Computed values

At the r2SCAN+SOC level, a neutral Ti interstitial in Hf2Ti2N3 (P-1) (35-atom cell, from the pure elements) (remark: doubtful: it includes the strain energy of another functional's geometry) shows a formation energy E<sub>f</sub> of 6.14 eV.

According to DFT (PBEsol), a neutral Sn-on-Si antisite (next to 3 Si and 1 Sn) in Si5C2Sn3 (Cm) (30-atom cell, from the pure elements) has a formation energy E<sub>f</sub> of 0.26 eV.

According to PET-OMat-S (machine-learned potential), a neutral cobalt-on-platinum antisite (Co<sub>Pt</sub>) in tetragonal Al<sub>4</sub>Ni<sub>2</sub>PtCo (I4/mmm, tetragonal) (32-atom cell, from the pure elements) has a formation energy E<sub>f</sub> of 0.55 eV.

At the OFR2 level, a neutral copper-on-palladium antisite (Cu<sub>Pd</sub>) in cubic Cu<sub>4</sub>PdNb (F-43m, cubic) (24-atom cell, from the pure elements) (remark: doubtful: it includes the strain energy of another functional's geometry) shows a formation energy E<sub>f</sub> of 1.19 eV.

According to PET-OMat-S (machine-learned potential), a neutral N vacancy in Ta2MoN3 (P-62m) (36-atom cell, from the pure elements) has a formation energy E<sub>f</sub> of 2.56 eV.

According to hybrid DFT (HSE06), a neutral vacant nickel site (Vac<sub>Ni</sub>) (site 4 of 5) in orthorhombic Ni<sub>12</sub>FeMn<sub>3</sub> (Cmmm, orthorhombic) (32-atom cell, from the pure elements) (remark: doubtful: it includes the strain energy of another functional's geometry) has a formation energy E<sub>f</sub> of 2.13 eV.

According to DFT (PBEsol), a neutral In interstitial in In2Al4P5Sb (P3m1) (36-atom cell, from the pure elements) has a formation energy E<sub>f</sub> of 3.05 eV.

At the hybrid DFT (HSE06) level, a neutral vacant germanium site (Vac<sub>Ge</sub>) in orthorhombic Cs<sub>2</sub>GeAs<sub>2</sub> (Ibam, orthorhombic) (30-atom cell, from the pure elements) (remark: doubtful: it includes the strain energy of another functional's geometry) shows a formation energy E<sub>f</sub> of 3.87 eV.

According to DFT (PBEsol), a neutral scandium-on-niobium antisite (Sc<sub>Nb</sub>) in trigonal Nb<sub>2</sub>ScBa<sub>3</sub>O<sub>9</sub> (P-3m1, trigonal) (45-atom cell, from the pure elements) has a formation energy E<sub>f</sub> of -2.38 eV.

According to AM05, a neutral hafnium-on-platinum antisite (Hf<sub>Pt</sub>) in cubic PdPtHfMg (F-43m, cubic) (32-atom cell, from the pure elements) (remark: doubtful: it includes the strain energy of another functional's geometry) has a formation energy E<sub>f</sub> of 3.57 eV.

According to PET-OMat-S (machine-learned potential), a neutral vacant chlorine site (Vac<sub>Cl</sub>) (site 2 of 3) in monoclinic WCl<sub>4</sub> (tungsten(IV) chloride) (C2/m, monoclinic) (40-atom cell, Cl-rich) (remark: doubtful: it includes the strain energy of another functional's geometry) has a formation energy E<sub>f</sub> of 2.75 eV.

At the DFT (r2SCAN) level, a neutral vacant aluminum site (Vac<sub>Al</sub>) in tetragonal AlCo<sub>3</sub>Ti<sub>2</sub> (P4/mmm, tetragonal) (24-atom cell, from the pure elements) shows a formation energy E<sub>f</sub> of 3.65 eV.